Formula, Space group, Case, Theory, Remark, Result
SnZnAsP, "I212121, No. 24", vacant arsenic site, HSE06 hybrid DFT, -, (+/0) defect level above the top of the valence band 0.42 eV; donor ionization energy (+/0) 0.72 eV; acceptor ionization energy (0/-) 0.69 eV; (0/-) defect level below the bottom of the conduction band 0.45 eV
TaInSr2O6, "C2/m, No. 12", "nitrogen on the oxygen site, crystallographic position 8j, x/a = 0.04, y/b = 0.26, z/c = 0.3", HSE06 hybrid DFT, further charges may be stable, (3+/2+) defect level above the top of the valence band 1.11 eV; (3+/2+) defect level below the bottom of the conduction band 4.61 eV; (2+/0) defect level above the top of the valence band 1.79 eV; (2+/0) defect level below the bottom of the conduction band 3.93 eV; acceptor ionization energy (0/-) 1.96 eV; (0/-) defect level below the bottom of the conduction band 3.76 eV